According to LC-ωPBE-D3(BJ)/SMD//B3LYP-D4, the Ge(OH)₂F-OSiH₃ + HF + H₃O⁺ reaction (aqueous, Ge-O cleavage, SiGe oxide cluster model) (3 additional explicit water molecules, 1 M preassociated etchant, alternative associative pathway, not the lowest path found) (remark: this method missed its lab check) has a ΔG‡(25 °C, largest rise from reactants or any earlier minimum) of 46.2 kJ/mol.
According to PBE0-D3(BJ)/SMD//B3LYP-D4, the aqueous cleavage of the Si-O bond of Si(OSiH3)2(NH2)-OSiH3 (a cluster model of silicon oxynitride) by acid hydrolysis with H3O⁺ (3 further explicit waters, etchant at 1 mol/L, associative path) (remark: this method missed its lab check) has a ΔG‡(25 °C, largest rise from reactants or any earlier minimum) of 31.0 kJ/mol and a log10(k_Eyring/s⁻¹) per bond at 25 °C with 1 mol/L etchant of 7.4.
According to ωB97M-V/C-PCM//B3LYP-D4, aqueous-phase rupture of the Ge–O linkage in Ge(OH)₃-OSiH₃, a cluster mimicking the oxide on SiGe, by the H₂PO₄⁻ anion (plus 3 explicit H2O, etchant conc. 1 M, proceeding associatively on a path other than the lowest found) (remark: this method missed its lab check) has a ΔG‡(25 °C, largest rise from reactants or any earlier minimum) of 39.0 kJ/mol.
At the ωB97M-V/SMD//B3LYP-D4 level, silicon–hydrogen bond scission in Si(OH)₃-H on reaction with OH⁻ under aqueous conditions (microsolvated by 3 extra waters, 1 mol/L etchant, associative route) (remark: this method missed its lab check) shows a ΔG‡(25 °C, largest rise from reactants or any earlier minimum) of 49.8 kJ/mol, a log10(k_Eyring/s⁻¹) per bond at 25 °C with 1 mol/L etchant of 4.1 and a base-10 logarithm of the second-order rate constant per bond in L/(mol·s) from the Eyring equation at 25 °C and infinite dilution of 5.6.
According to r2SCAN-D4/SMD//B3LYP-D4, the hydrolytic cleavage of the Si-C bond in aqueous Si(OSiH₃)₃-CH₃ (a cluster representing a low-k OSG dielectric) (alternative associative route rather than the lowest found, in neat water with 3 additional explicit waters) (remark: this method missed its lab check) has a ΔG‡(25 °C, largest rise from reactants or any earlier minimum) of 190.3 kJ/mol.
According to ωB97M-V/C-PCM//B3LYP-D4, the cleavage by aqueous H₃PO₄ of the Ge–N bond in a Ge(OH)₃-NHGe(OH)₃ cluster modeling the oxidized surface of germanium nitride (microsolvated by 3 extra waters, 1 mol/L etchant, associative route) (remark: this method missed its lab check) has a ΔG‡(25 °C, largest rise from reactants or any earlier minimum) of 29.0 kJ/mol and a log10(k_Eyring/s⁻¹) per bond at 25 °C with 1 mol/L etchant of 7.7.
At the ωB97M-V/SMD//B3LYP-D4 level, the aqueous cleavage of the Si-O bond of Si(OH)3-OSiF3 (a cluster model of SiO2) by H3PO4 (3 further explicit waters, etchant at 1 mol/L, an alternative to the lowest path found, associative path) (remark: this method missed its lab check) shows a ΔG‡(25 °C, largest rise from reactants or any earlier minimum) of 75.8 kJ/mol.
At the DLPNO-CCSD(T)/CBS//B3LYP-D4 plus ωB97M-V/SMD solvation level, the aqueous cleavage of the Si-F bond of Si(OH)2F-F by water (3 further explicit waters, in pure water, an alternative to the lowest path found, associative path) (remark: this method missed its lab check) shows a ΔG‡(25 °C, largest rise from reactants or any earlier minimum) of 64.0 kJ/mol.